{"compound": "polar orthorhombic (Pca21) HfO2 with Y on 12.5% of the cation sites and W on 6.25% of the cation sites", "system": "stress-free, one quasi-random Hf26Y4W2O64 cell", "method": "HSE06", "remark": "not checked against measurements", "mean high-frequency relative permittivity": 4.43}
{"compound": "bare GaN(10-10) surface", "system": "O atom (bonded to C, and to Ga of the surface; one of 2 alike) of intact adsorbed CO2, adsorbed at an areal density of 1.01/nm²", "method": "PBEsol ΔSCF on r2SCAN+rVV10 geometries", "remark": "not checked against measurements", "chemical shift ΔEb of the oxygen 1s binding energy relative to oxygen bonded to carbon in CO2 vapour [eV]": -4.81}
{"compound": "reaction RuCp2(g) + [AlH(CH3)2]3(g) → RuAl(s) + 2 Al(CH3)3(g) + 2 CpH(g) + 1/2 H2(g)", "method": "rev-vdW-DF2", "remark": "this method missed its lab check, putting depositions too far uphill", "electronic energy change of the reaction, ΔE [eV]": 0.05}
{"compound": "hydroxylated (-111) face of monoclinic-phase HfO2 with singly coordinated OH at 2.3 nm⁻² and bridging OH at 2.3 nm⁻²", "system": "band of the wag of CH2 bonded to Al and C (mixed with the rock of CH3 bonded to C; 2 modes per cell) at the reacting site after the step O-H* + AlEt3 → O-AlEt2* + C2H6, slab model with a cell area of 1.3 nm²", "method": "r2SCAN+rVV10", "remark": "such values missed their lab check in r2SCAN+rVV10; the product may have lower forms", "lowest harmonic normal-mode frequency within the band [cm-1]": 1209, "upper end of the band's harmonic frequency range [cm-1]": 1214}
{"compound": "the first transition state in the aqueous cleavage of the Si-H bond of SiH2(OH)-H by F⁻", "system": "3 further explicit waters, etchant at 1 mol/L, associative path; at this point: Si-F forms", "method": "B3LYP-D4/C-PCM", "r(Si–H_leaving) [angstrom]": 1.512, "imaginary frequency (absolute value) [cm-1]": 95, "d(Si–F) of the forming bond [angstrom]": 2.228, "∠(incoming group···central atom–leaving group) [deg]": 179}
{"compound": "amorphous indium zinc oxide with an atomic In:Zn ratio of 1:2", "system": "O atom (bonded to 2 In and 2 Zn; 2.94 Å from the defect) at an O vacancy (charge 0; the missing O was bonded to 2 In and 2 Zn; nearest metals Zn at 1.5 Å, Zn at 1.6 Å, In at 2.3 Å, In at 2.6 Å and Zn at 2.9 Å)", "method": "HSE06 on r2SCAN geometries", "remark": "such values missed their lab check; a learned potential made the glass; the sign means little, as η is near 1", "electric quadrupole coupling constant C_Q of the O-17 nucleus [MHz]": -3.24}
{"compound": "4H-carborundum", "space_group": "P6_3mc, hexagonal", "system": "Nb_Si, 4H polytype, charge -1, spin 1, on the quasi-cubic site of Si, about C3v symmetry, nucleus: C with 3 Si at 1.85 Å and 1 Nb at 2.23 Å, 2.23 Å from the atom with the most spin", "method": "HSE06", "¹³C isotropic hyperfine parameter a_iso [MHz]": -12.9, "b(¹³C) (where A∥ = a + 2b) [MHz]": -0.09, "spin density integrated over the atom's Voronoi cell [electrons]": 0.046, "s contribution to the site's PAW-sphere spin magnetisation [electrons]": -0.004, "p-orbital spin population in the atom's PAW sphere [electrons]": -0.011}
{"compound": "an O vacancy with added H near the interface of amorphous Hf0.5Zr0.5O2 on amorphous SiO2", "system": "1.2 Å into the amorphous Hf0.5Zr0.5O2 from interface 1", "method": "HISS", "remark": "one site in one model; a metastable level in HSE06; the passivant doesn't stay bonded at the defect; includes a wider rearrangement of the stack; the same calculation in HSE06 missed its lab check", "trap energy ET − EV for the +3/+2 transition, with respect to the a-Hf0.5Zr0.5O2 valence band [eV]": 5.16}
{"compound": "B on Si's site near the interface of SiO2 on the polar faces of 4H-SiC", "system": "1.5 Å into the amorphous SiO2 from interface 2, the C face, (000-1), of 4H-SiC against SiO2, at a site bonded to 1 C + 3 O", "method": "TASK", "remark": "one site in one model; one charge is only metastable; the same calculation in HSE06 missed its lab check", "(+1/0) charge transition level above the VBM of 4H-SiC [eV]": -0.53}
{"compound": "amorphous SiO2 with 4.1 OH per nm²", "system": "band of the Si-O stretch of OH bonded to Si (mixed with the motion of the slab's own bonds; the lower in wavenumber of 2 such; 4 modes per cell) at the reacting site before the step O-H* + SiMe2(NMe2)2 → O-SiMe(NMe2)2* + CH4, 1.5 nm² cell", "method": "r2SCAN+rVV10", "remark": "such values missed their lab check in r2SCAN+rVV10; one small patch, and a learned potential made the glass", "lowest harmonic normal-mode frequency within the band [cm-1]": 917, "upper end of the band's harmonic frequency range [cm-1]": 998, "ω_harm for an E-field along the surface normal [cm-1]": 992, "harmonic wavenumber for an electric field parallel to the surface [cm-1]": 952}
{"compound": "hydrolytic Si–O scission aided by NH3(aq) in the Si(CH3)2(OH)-OSi(OH)3 cluster representing a low-k SiCOH dielectric", "system": "3 added explicit waters, c(etchant) = 1 mol/L, along the associative path", "method": "r2SCAN-D4/SMD//B3LYP-D4", "remark": "this method missed its lab check", "ΔG of the reactant complex vs. separated reactants (25 °C) [kJ mol⁻¹]": -5.8, "ΔG(separated reactants → intermediate adduct) at 25 °C [kJ mol⁻¹]": 59.4, "Gibbs free energy of TS2 (Si–O bond cleavage) relative to the separated reactants at 25 °C [kJ mol⁻¹]": 81.1, "Gibbs free energy of the product complex relative to the separated reactants at 25 °C [kJ mol⁻¹]": 13.8}
{"compound": "the aqueous cleavage of the Ge-H bond of GeH2(SiH3)-H (a cluster model of SiGe) by F⁻ with NH4⁺", "system": "3 further explicit waters, etchant at 1 mol/L, its parts already together, direct path with no adduct", "method": "B3LYP-D4/C-PCM", "remark": "this method missed its lab check; ωB97M-V's barriers for Ge and SiGe are far above those from measured etch rates", "free-energy increase ΔG at 25 °C between the two states identified by ωB97M-V as setting the barrier [kJ mol⁻¹]": 146.9}
{"compound": "Cl_i in a-Ga-Zn-O (Ga:Zn = 2:1)", "system": "relative to ½Cl2 with EF at the conduction band minimum, for a site whose q = -1 configuration is chloride, Cl bridging two Zn atoms at 2.31 and 2.40 Å", "method": "HSE06 (relaxed in HSE06)", "remark": "a learned potential made the glass; not checked against measurements; one site in one model", "formation energy at charge -1 [eV]": -1.33}
{"compound": "the aqueous cleavage of the Si-N bond of Si(CH3)3-NHSiH3 (a cluster model of SiCN) by H3PO4 with H3O⁺", "system": "3 further explicit waters, etchant at 1 mol/L, its parts already together, direct path with no adduct", "method": "r2SCAN-D4/SMD//B3LYP-D4", "remark": "this method missed its lab check; the change with temperature is unreliable; ωB97M-V's Si-N barriers are far below those from measured etch rates", "base-10 logarithm of the per-bond Eyring rate in s⁻¹ at 80 °C and a pre-associated etchant concentration of 1 mol L⁻¹": 7.6, "base-10 logarithm of the per-bond Eyring rate in s⁻¹ at 160 °C and a pre-associated etchant concentration of 1 mol L⁻¹": 6.8}
{"compound": "gas-phase dissociation TaCl4(hfac)⁺ → TaCl4⁺ + hfac", "system": "hfac: hexafluoroacetylacetonato", "method": "ωB97M-V//ωB97X-D3(BJ)", "remark": "not checked against measurements", "reaction energy for dissociation at 0 K [eV]": 1.54}
{"compound": "amorphous oxide with a metal composition of In:Ga:Zn = 4:1:1", "system": "In atom (bonded to 6 O; 3.53 Å from the defect) at interstitial H (charge -1; as a hydroxyl; nearest metals Zn at 2.4 Å, In at 2.6 Å, In at 2.7 Å, In at 3.0 Å and In at 3.3 Å)", "method": "r2SCAN", "remark": "such values missed their lab check, which had only other elements; a learned potential made the glass; metals trap two of the electrons, and in HSE06 such forms are almost never as stable as charge +1; includes a lasting rearrangement of the glass", "indium-115 quadrupolar coupling C_Q [MHz]": 177, "quadrupole asymmetry parameter η": 0.24}
{"compound": "amorphous indium zinc oxide with an atomic In:Zn ratio of 1:1", "system": "In atom (with a share of the trapped electrons; neighbours O at 2.13, 2.15, 2.23 and 2.28 Å; nearest metal Zn at 2.61 Å; 4.44 Å from the defect) at interstitial H (charge -1; as a hydroxyl; nearest metals Zn at 2.3 Å, In at 2.5 Å, Zn at 2.5 Å, Zn at 2.7 Å and In at 3.0 Å)", "method": "LAK ΔSCF on r2SCAN geometries", "remark": "not checked against measurements; a learned potential made the glass; it may ionize in a larger cell; metals trap two of the electrons, and in HSE06 such forms are almost never as stable as charge +1; includes a lasting rearrangement of the glass; without the cell's charged background, about 0.2 eV higher per unit of positive charge", "ΔBE(In 3d) relative to the In mean in the defect-free film [eV]": -0.75}
{"compound": "wurtzite GaN with Fe on 8.33% of the cation sites", "system": "stress-free, one quasi-random Ga44Fe4N48 cell, uniform polarization reversal through the layered hexagonal structure", "method": "HSE06 on r2SCAN+rVV10 geometries", "remark": "an electronic state is unsure", "calculated electronic band gap (at the transition state) [eV]": 2.29}
{"compound": "InGaZnO4 (amorphous)", "system": "O atom (bonded to 1 In, 2 Ga and 1 Zn; 2.58 Å from the defect) at an O vacancy with one H 2.6 Å away (charge -1; as H on metal; the missing O was bonded to 1 In, 1 Ga and 1 Zn; the metals nearest to the vacant site are In at 1.5 Å, Ga at 1.6 Å, Ga at 2.6 Å, Ga at 3.5 Å and Ga at 3.6 Å)", "method": "r2SCAN", "remark": "such values missed their lab check; a learned potential made the glass; the structure isn't a minimum in HSE06; metals trap two of the electrons, and in HSE06 such forms are almost never as stable as charge +1", "electric quadrupole coupling constant C_Q of the O-17 nucleus [MHz]": 2.75, "quadrupole asymmetry parameter η": 0.52}
{"compound": "bare Ir(111)", "system": "ordered monolayer of the carboxylic acid C12H22O2 (R-COOH → RCOO* + ½ H2, R = undec-10-enyl), 4.49 molecules per nm², 2 per cell", "method": "r2SCAN+rVV10 on rev-vdW-DF2 geometries", "remark": "not checked against measurements", "substrate workfunction (WF) before SAM deposition [eV]": 5.64}
{"compound": "AlH3 adsorbed on Al-terminated D023-ZrAl3(110)", "method": "detailed balance with unit sticking on r2SCAN+rVV10//rev-vdW-DF2", "remark": "the same calculation in rev-vdW-DF2 missed its lab check on binding energies", "lg(k_des/s⁻¹) at T = 200 °C": -8.8, "lg(k_des/s⁻¹) at T = 300 °C": -4.4, "lg(k_des/s⁻¹) at T = 400 °C": -1.4}
{"compound": "adsorbed CH2CH2I on Rh(111) with preadsorbed I at 5.0 atoms/nm²", "system": "periodic surface cell of 1.01 square nanometres", "method": "rev-vdW-DF2", "remark": "an adsorbed state may be short-lived", "shortest interfacial C–Rh bond, adsorbate C to surface Rh [angstrom]": 2.13, "shortest interfacial I–Rh bond, adsorbate I to surface Rh [angstrom]": 2.64, "longest intra-adsorbate C-H bond length [angstrom]": 1.10, "C–C bond distance in the adsorbate [angstrom]": 1.49, "intramolecular C–I bond length of the adsorbed species [angstrom]": 2.25}
{"compound": "bare InP(110) surface", "system": "etch step (*P)2(*PBr)InBr → the surface without it + InBr(g) (InBr leaving; once the site has reacted with 1 Br2), in-plane supercell area: 1.47 nm2", "method": "RPBE//r2SCAN+rVV10", "remark": "not checked against measurements", "reaction energy with the separated products as the final state [eV]": 1.44}
{"compound": "tetragonal (P42/nmc) ZrO2 with Mg on 6.25% of the cation sites and W on 6.25% of the cation sites", "system": "stress-free, one quasi-random Zr28Mg2W2O64 cell", "method": "r2SCAN", "remark": "not checked against measurements; the tetragonal cell is distorted, and is tetragonal only on average", "shortest lattice parameter of the pseudocubic cell [angstrom]": 5.083, "bpc (apc ≤ bpc ≤ cpc) [angstrom]": 5.089, "longest pseudocubic lattice constant [angstrom]": 5.280}